First-principles data

BaO6Cl2 (010) [Fdd2], 13.3 Å thick film; HSE; calculated lowest direct bandgap 7.130 eV
YAlN2 (010) [Pna21], 10.5 Å thick film; HISS+SOC; calculated lowest direct bandgap 3.491 eV
Mg2Cd2ZnS5 [Cm], (010) surface, 6.0 Å film; r²SCAN; calculated lowest direct bandgap 2.921 eV
Mg2Cd3S5 (100) [I-4m2], 8.2 Å thick film; HSE; calculated lowest direct bandgap 3.186 eV
Cu2TeCl6 [R-3], free-standing 2D crystal, 2L; rev-vdW-DF2; calculated lowest direct bandgap 1.501 eV
MgSn7O8 [Amm2], free-standing 2D crystal, 1L; rMS-RPBEl; calculated lowest direct bandgap 3.003 eV
CdSiN2 (010) [Pna21], 13.3 Å thick film; HISS; calculated lowest direct bandgap 3.679 eV
monoclinic GeO2 [P21/c], (001) surface, 4.4 Å film; HSE; calculated lowest direct bandgap 3.511 eV [measured: bulk GeO2 (rutile, P42/mnm): band gap = 4.6 eV]